HfZrIr4 (F-43m); optB88-vdW; density of states within about 0.4 eV of the Fermi energy: 0.988 states/eV per atom
KP(100) slab (P212121), d_slab = 12.0 Å; HISS (remark: doubtful: the gap is so narrow that the bands may be crossed or inverted); calculated band-gap energy: 0.07 eV
Ba2Ti13O22 (Cmce), S on the O site (site 5 of 7), 1 of 44 replaced; BEEF-vdW; energy of substitution: 4.08 eV
In3Ga5Se4S4 (Pm), 2D sheet, layer count 1; HSE06+D3(BJ) (remark: doubtful); ionization energy: 6.42 eV
Ga5BAs6 (Cm), neutral Li at an interstitial site, 72-atom supercell, elemental reference states; r²SCAN+D3(BJ) (remark: doubtful); defect formation enthalpy ΔHf: 0.08 eV
Mg3La3Ir2Au (P31m), neutral Mg interstitial, 27-atom cell; PBEsol; largest displacement magnitude among host-lattice atoms: 1.290 angstrom
Ni2Ge (P63/mmc), Au on the Ni site (14-fold site), 1 of 24 replaced; PBEsol; energy of substitution: 1.08 eV
Ga4BAs3Sb2(11-20) slab (R3m), d_slab = 4.0 Å; vdW-DF3-opt2 (remark: doubtful: it includes the strain energy of another functional's geometry); E_surf: 0.56 J m⁻²